Simulation summary

We ran r2SCAN on an O atom (bonded to 2 Ga at 1.84 to 1.90 Å) in amorphous Ga2O3 (a-Ga2O3) (defect-free, quenched sample 6) (remark: such values missed their lab check; a learned potential made the glass) and found that its ¹⁷O C_Q is -4.69 MHz and its quadrupolar asymmetry is 0.72.

When an O atom (bonded to 2 Ga and 1 Zn at 1.80 to 1.95 Å) in amorphous Ga-Zn mixed oxide with a molar Ga-to-Zn ratio of 1:1 (defect-free, quenched sample 3) is calculated with HSE06 on r²SCAN geometries (remark: such values missed their lab check; a learned potential made the glass), the ¹⁷O C_Q is 5.40 MHz.

We ran r2SCAN on an O atom (bonded to 2 In and 1 Ga at 1.81 to 2.15 Å) in amorphous In-Ga-Zn oxide (In:Ga:Zn = 2:3:1) (defect-free, quenched sample 8) (remark: such values missed their lab check; a learned potential made the glass) and found that its ¹⁷O C_Q is 5.27 MHz and its quadrupolar asymmetry is 0.58.

When an O atom (bonded to 1 In and 2 Ga at 1.82 to 2.10 Å) in amorphous In-Ga oxide (In:Ga = 1:2) (defect-free, quenched sample 7) is calculated with r2SCAN (remark: such values missed their lab check; a learned potential made the glass), the ¹⁷O C_Q is 7.08 MHz and the quadrupolar asymmetry is 0.35.

We ran r2SCAN on an O atom (bonded to 4 In; 3.89 Å from the defect) at two interstitial H from a split H2 (charge 0; as one H on metal and a hydroxyl; the metals nearest to either H are In at 1.8 Å, In at 2.6 Å, In at 2.6 Å, In at 2.6 Å and In at 2.7 Å) in amorphous mixed oxide of indium, gallium and zinc in the atomic proportions 4:1:1 (remark: such values missed their lab check; a learned potential made the glass; the sign means little, as η is near 1) and found that its ¹⁷O C_Q is -1.30 MHz and its quadrupolar asymmetry is 0.91.

We ran r2SCAN on an O atom (bonded to 1 In and 2 Ga at 1.81 to 2.12 Å) in amorphous mixed oxide of indium, gallium and zinc in the atomic proportions 1:4:1 (defect-free, quenched sample 8) (remark: such values missed their lab check; a learned potential made the glass) and found that its ¹⁷O C_Q is 5.25 MHz and its quadrupolar asymmetry is 0.56.

We ran HSE06 on r²SCAN geometries on an O atom (bonded to 1 Ga and 3 Zn; 3.55 Å from the defect) at an O vacancy (charge +2; the missing O was bonded to 2 Ga and 2 Zn; nearest metals Zn at 2.1 Å, Ga at 2.5 Å, Zn at 2.5 Å, Ga at 3.3 Å and Ga at 3.3 Å) in amorphous In-Ga-Zn oxide (In:Ga:Zn = 1:3:6) (remark: such values missed their lab check; a learned potential made the glass; includes a lasting rearrangement of the glass) and found that its ¹⁷O C_Q is -3.13 MHz.

When an O atom (bonded to 2 In and 1 Ga; 3.23 Å from the defect) at an O vacancy holding two H (charge 0; as two H on metals; the missing O was bonded to 2 Ga and 1 Zn; nearest metals Ga at 1.6 Å, Ga at 2.1 Å, Zn at 2.1 Å, Ga at 3.2 Å and In at 3.5 Å) in amorphous mixed oxide of indium, gallium and zinc in the atomic proportions 10:1:1 is calculated with LAK on r²SCAN geometries (remark: such values missed their lab check; a learned potential made the glass; includes a lasting rearrangement of the glass), the ¹⁷O C_Q is 4.57 MHz.

We ran r2SCAN on an O atom (bonded to 1 In, 1 Ga and 2 Zn; 2.92 Å from the defect) at an O vacancy (charge 0; the missing O was bonded to 3 In and 1 Zn; nearest metals In at 1.8 Å, Zn at 2.1 Å, In at 2.3 Å, In at 2.3 Å and Ga at 3.3 Å) in amorphous mixed oxide of indium, gallium and zinc in the atomic proportions 2:1:1 (remark: such values missed their lab check; a learned potential made the glass; the sign means little, as η is near 1) and found that its ¹⁷O C_Q is 2.63 MHz and its quadrupolar asymmetry is 0.99.

When an O atom (bonded to 1 In and 2 Ga; 2.62 Å from the defect) at interstitial H (charge +1; as a hydroxyl; nearest metals Ga at 2.3 Å, Ga at 2.5 Å, Ga at 2.7 Å, In at 2.9 Å and In at 3.1 Å) in amorphous In-Ga mixed oxide with a molar In-to-Ga ratio of 1:5 is calculated with HSE06 on r²SCAN geometries (remark: such values missed their lab check; a learned potential made the glass), the ¹⁷O C_Q is 6.72 MHz.

We ran HSE06 on r²SCAN geometries on an O atom (bonded to 1 Ga and 2 Zn; 3.94 Å from the defect) at an O vacancy (charge +2; the missing O was bonded to 1 Ga and 2 Zn; nearest metals Zn at 2.4 Å, Ga at 2.4 Å, Zn at 3.0 Å, Zn at 3.2 Å and Zn at 3.5 Å) in amorphous Ga-Zn mixed oxide with a molar Ga-to-Zn ratio of 1:2 (remark: such values missed their lab check; a learned potential made the glass) and found that its ¹⁷O C_Q is 4.32 MHz.

When an O atom (bonded to 1 In, 1 Ga and 1 Zn; to 1 In, 1 Ga and 2 Zn without the defect; 1.60 Å from the defect) at interstitial H (charge -1; as a hydroxyl; nearest metals Zn at 2.3 Å, Zn at 2.7 Å, Zn at 2.7 Å, Ga at 2.8 Å and In at 2.8 Å) in amorphous In-Ga-Zn oxide (In:Ga:Zn = 1:1:4) is calculated with HSE06 on r²SCAN geometries (remark: such values missed their lab check; a learned potential made the glass; metals trap two of the electrons, and in HSE06 such forms are almost never as stable as charge +1; includes a lasting rearrangement of the glass), the ¹⁷O C_Q is 3.26 MHz.

When an O atom (bonded to 1 Ga and 2 Zn; 3.24 Å from the defect) at an O vacancy (charge 0; the missing O was bonded to 1 In and 2 Ga; nearest metals Ga at 1.6 Å, Ga at 1.6 Å, In at 2.9 Å, Ga at 3.1 Å and Zn at 3.1 Å) in amorphous In-Ga-Zn oxide (In:Ga:Zn = 1:2:1) is calculated with r2SCAN (remark: such values missed their lab check; a learned potential made the glass), the ¹⁷O C_Q is 4.37 MHz and the quadrupolar asymmetry is 0.66.

When an O atom (bonded to 4 In; 3.30 Å from the defect) at interstitial H (charge -1; as H on metal; nearest metals In at 1.9 Å, In at 1.9 Å, Ga at 2.6 Å, In at 3.2 Å and Ga at 3.3 Å) in amorphous In-Ga mixed oxide with a molar In-to-Ga ratio of 2:1 is calculated with r2SCAN (remark: such values missed their lab check; a learned potential made the glass; usually not the lowest form at this charge; includes a lasting rearrangement of the glass; the sign means little, as η is near 1), the ¹⁷O C_Q is -2.37 MHz and the quadrupolar asymmetry is 0.94.

We ran HSE06 on r²SCAN geometries on an O atom (bonded to 1 In, 1 Ga and 1 Zn; 3.53 Å from the defect) at an O vacancy holding one H (charge -1; as H on metal; the missing O was bonded to 1 In, 2 Ga and 1 Zn; nearest metals Ga at 1.5 Å, Zn at 1.7 Å, In at 2.4 Å, Ga at 2.5 Å and Ga at 2.9 Å) in amorphous InGaZnO4 (a-InGaZnO4) (remark: such values missed their lab check; a learned potential made the glass; it may ionize in a larger cell; metals trap two of the electrons, and in HSE06 such forms are almost never as stable as charge +1) and found that its ¹⁷O C_Q is 5.78 MHz.

When an O atom (bonded to 2 In, 1 Ga and 1 Zn; 2.91 Å from the defect) at an O vacancy (charge 0; the missing O was bonded to 1 In, 1 Ga and 1 Zn; nearest metals Ga at 1.6 Å, In at 1.6 Å, Zn at 2.0 Å, In at 3.3 Å and Zn at 3.4 Å) in amorphous mixed oxide of indium, gallium and zinc in the atomic proportions 2:1:2 is calculated with HSE06 on r²SCAN geometries (remark: such values missed their lab check; a learned potential made the glass), the ¹⁷O C_Q is 2.34 MHz.

When an O atom (bonded to 3 Ga; 3.14 Å from the defect) at an O vacancy holding two H (charge 0; as two H on metals; the missing O was bonded to 2 In and 2 Ga; nearest metals Ga at 2.2 Å, Ga at 2.2 Å, In at 2.3 Å, In at 2.8 Å and In at 3.4 Å) in amorphous In-Ga oxide (In:Ga = 1:1) is calculated with HSE06 on r²SCAN geometries (remark: such values missed their lab check; a learned potential made the glass), the ¹⁷O C_Q is 4.00 MHz.

We ran LAK on r²SCAN geometries on an O atom (bonded to 3 In and 1 Zn; 3.80 Å from the defect) at an O vacancy (charge +2; the missing O was bonded to 1 In and 4 Zn; nearest metals Zn at 2.0 Å, Zn at 2.1 Å, Zn at 2.3 Å, In at 2.4 Å and Zn at 3.0 Å) in amorphous In-Zn mixed oxide with a molar In-to-Zn ratio of 1:3 (remark: such values missed their lab check; a learned potential made the glass; includes a lasting rearrangement of the glass) and found that its ¹⁷O C_Q is -1.19 MHz.

We ran HSE06 on r²SCAN geometries on an O atom (neighbours Ga at 1.81 Å (which has 4 O), Ga at 1.92 Å (4 O), Zn at 2.05 Å (3 O); 2.45 Å from the defect) at interstitial H (charge -1; as H on metal; nearest metals Zn at 1.6 Å, Ga at 1.9 Å, Ga at 2.9 Å, Ga at 2.9 Å and Ga at 3.0 Å) in amorphous Ga-Zn mixed oxide with a molar Ga-to-Zn ratio of 2:1 (remark: such values missed their lab check; a learned potential made the glass; usually not the lowest form at this charge) and found that its ¹⁷O C_Q is -4.20 MHz and its quadrupolar asymmetry is 0.76.

We ran HSE06 on r²SCAN geometries on an O atom (bonded to 3 In and 1 Zn at 1.89 to 2.33 Å) in amorphous In-Zn mixed oxide with a molar In-to-Zn ratio of 2:1 (defect-free, quenched sample 3) (remark: such values missed their lab check; a learned potential made the glass) and found that its ¹⁷O C_Q is 1.51 MHz.

When an O atom (bonded to 3 In; 3.62 Å from the defect) at two interstitial H from a split H2 (charge 0; as one H on metal and a hydroxyl; the metals nearest to either H are In at 1.8 Å, Zn at 2.3 Å, Zn at 2.4 Å, In at 2.8 Å and In at 2.8 Å) in amorphous In-Zn mixed oxide with a molar In-to-Zn ratio of 5:1 is calculated with HSE06 on r²SCAN geometries (remark: such values missed their lab check; a learned potential made the glass), the ¹⁷O C_Q is -3.66 MHz.

When an O atom (neighbours Ga at 1.84 Å (which has 4 O), Ga at 1.85 Å (4 O), Ga at 1.92 Å (5 O); 3.8 Å from the defect) at interstitial H (charge -1; as H on metal; nearest metals Ga at 1.6 Å, Ga at 2.6 Å, Ga at 2.7 Å, Ga at 2.8 Å and Zn at 2.9 Å) in amorphous Ga-Zn mixed oxide with a molar Ga-to-Zn ratio of 5:1 is calculated with r2SCAN (remark: such values missed their lab check; a learned potential made the glass; usually not the lowest form at this charge), the ¹⁷O C_Q is 6.25 MHz and the quadrupolar asymmetry is 0.52.

When an O atom (bonded to 2 Ga and 1 Zn; 3.99 Å from the defect) at interstitial H (charge -1; as H on metal; nearest metals Zn at 1.6 Å, Ga at 1.9 Å, Ga at 2.7 Å, Zn at 2.7 Å and Zn at 3.6 Å) in amorphous In-Ga-Zn oxide (In:Ga:Zn = 1:3:2) is calculated with LAK on r²SCAN geometries (remark: such values missed their lab check; a learned potential made the glass; usually not the lowest form at this charge), the ¹⁷O C_Q is 5.19 MHz.

When an O atom (bonded to 2 Ga and 1 Zn; 3.52 Å from the defect) at interstitial H (charge +1; as a hydroxyl; nearest metals Ga at 2.4 Å, Zn at 2.5 Å, Ga at 2.8 Å, Zn at 2.9 Å and Ga at 3.1 Å) in amorphous mixed oxide of indium, gallium and zinc in the atomic proportions 3:2:1 is calculated with HSE06 on r²SCAN geometries (remark: such values missed their lab check; a learned potential made the glass), the ¹⁷O C_Q is 5.91 MHz.